DFT results

At the r2SCAN level, NbPtAg3Pd in Pm shows a crystal density of 12.07 g/cm3, a mean nearest-neighbour (NN) spacing of 2.748 Å, an average distance between Pd and its 12 nearest neighbours of 2.852 Å and an average distance between Ag and its 12 nearest neighbours of 2.875 Å.

At the LDA level, a VN(1 1 0) slab in I4_1md (5.6 Å thin film) (remark: doubtful: it includes the strain energy of another functional's geometry) shows a γ_surf of 3.84 J m⁻².

At the HSE12s level, a Nb2NiGe2(1 0 0) slab in C2/m (8.6 Å thin film) (remark: doubtful: it includes the strain energy of another functional's geometry) shows a γ_surf of 2.14 J m⁻².

According to HSE12s, In7PAs4Sb2 in R3m has a theoretical energy gap between occupied and unoccupied states of 0.000 eV.